[HSEsol] SnCaSr in F-43m, (110) surface plane, 10.9 Å film: computed minimum direct energy gap = 0.992 eV
[MACE-MPA-0 (machine-learned potential)] Lu2NbVO8 in I-4m2: atomic volume = 13.8 A^3/atom
[DFT-HSE06] Si6GeSn5 in Cm, neutral germanium-on-silicon antisite defect (GeSi) (site 3 of 6), 36-atom cell, from the pure elements (remark: doubtful: it includes the strain energy of another functional's geometry): E_form = -0.19 eV
[revTPSS] Ta3V5Mo4Os4 in P-43m (remark: doubtful: it includes the strain energy of another functional's geometry): formation enthalpy = -0.30 eV atom⁻¹
[DFT-HSE06] Ti8Ta2Rh in P-1: N(E) within ~0.4 eV of EF = 0.722 states/eV per atom
[DFT-PBEsol] YSc2N3 in Pmmn, (100) surface, 4.9 Å film: vacuum work function = 3.07 eV
[BEEF-vdW] PtU in Cmcm, (001) surface plane, 9.9 Å film: net magnetization = 0.81 Bohr magnetons per atom
[DFT-PBEsol] Mn2TaGe in P4/mmm, gallium substituting for germanium (GaGe), 25% Ga: length of lattice vector a = 4.087 Å, cell length c = 3.079 Å, average distance from the dopant site to its 8 nearest neighbors = 2.582 Å, relative change in volume per atom = 0.394 %
[DFT-r2SCAN] Zn7MgS7Se in P3m1: length of lattice vector a = 3.856 Å, cell length c = 25.26 Å
[HISS] CaMgSb2 in Pmmn, (100) surface, 4.4 Å film: computed electronic band gap = 1.07 eV
[GW (G0W0 from HSE06)] n = 2 Ruddlesden–Popper Ti2Sr3O7: computed largest gap near EF = 3.798 eV, computed E_gap (HOMO-LUMO) = 3.798 eV; vs observed: band gap = 3.2 eV (layered perovskite)
[DFT-r2SCAN] Rh4PtV3 in Amm2: formation enthalpy = -0.42 eV atom⁻¹
[mBEEF] AlTl2F5 in Cmcm, indium substituting for thallium (InTl), 1 in 8: computed largest gap near EF = 3.215 eV, computed E_gap (HOMO-LUMO) = 3.215 eV
[DFT-PBEsol] rock-salt gallium monotelluride in Fm-3m, platinum substituting for gallium (PtGa), 1 in 27 (remark: doubtful): N(E) within ~0.4 eV of EF = 0.402 states/eV per atom
[DFT-PBEsol] In2SrP2 in R-3m, (11-20) surface plane, 8.2 Å film: electron affinity = 3.11 eV
[r²SCAN-L] InTi6Sb2 in P-62m (remark: doubtful: it includes the strain energy of another functional's geometry): formation enthalpy = -0.28 eV atom⁻¹
[DFT-r2SCAN] RhNi2Cr in P4/mmm (remark: doubtful): calculated density = 9.429 g/cm3, avg. NN distance rNN = 2.558 Å, mean bond length at the Rh site for 12-fold coordination = 2.569 Å, mean bond length at the Ni site for 12-fold coordination = 2.569 Å
[DFT (LDA)] Al5Co4Fe in P4/mmm: net magnetization = 0.01 Bohr magnetons per atom
[HISS] Sc2MnNiO6 in P21/c, (010) surface, 5.3 Å film (remark: not the ground state): highest spin magnetic moment among all atomic sites = 2.687 Bohr magnetons
[DFT-r2SCAN] YNbO4 (yttrium orthoniobate) in P2/c, neutral niobium-on-yttrium antisite defect (NbY), 24-atom cell: net spin magnetization integrated over the cell = 2 Bohr magnetons, highest spin magnetic moment among all atomic sites = 0.628 Bohr magnetons
[DFT-HSE06] Cd4S3Se in Cm: atomic volume = 26.4 A^3/atom
[DFT-HSE06] MnSrTeO6 in P312, neutral manganese self-interstitial (Mn(i)), 27-atom cell (remark: doubtful): computed largest gap near EF = 1.439 eV
[DFT-HSE06] Ti4C2SSe in P-6m2, fluorine substituting for sulfur (FS), 1 in 4: substitution energy = -0.42 eV
[DFT-r2SCAN] In3Sc2Sr in P4/mmm, (101) surface plane, 6.9 Å film: surface energy γ = 0.98 J/m^2
[DFT-HSE06] VMgO3 in Cmcm, (110) surface plane, 14.0 Å film: net magnetization = 0.20 Bohr magnetons per atom
[DFT-PBEsol] Al4GaY5 in P4/mmm: formation enthalpy = -0.48 eV atom⁻¹
[DFT-HSE06] WLa2N4 in Fddd, (001) surface plane, 13.1 Å film: electron affinity = 3.41 eV
[DFT-PBEsol] Au2La3Si4 in C2/m: atomic volume = 22.1 A^3/atom
[DFT-PBEsol] Ni (nickel) in Fm-3m, (111) surface plane, 6.0 Å film: vacuum work function = 5.18 eV; vs observed: work function = 5.2 eV ((111) face)
[optB86b-vdW] LaSb (lanthanum monoantimonide) in P4/mmm, (110) surface plane, 8.8 Å film: computed electronic band gap = 0.00 eV; vs observed: bulk LaSb (NaCl type, Fm-3m): band gap = 0 eV (a metal, no gap)
[DFT-PBEsol] Cu2VTa3 in Amm2: atomic volume = 14.9 A^3/atom
[r²SCAN+D4] AgCuZn2 in I-4m2, neutral Zn vacancy (site 2 of 2), 36-atom cell, from the pure elements: E_form = 0.57 eV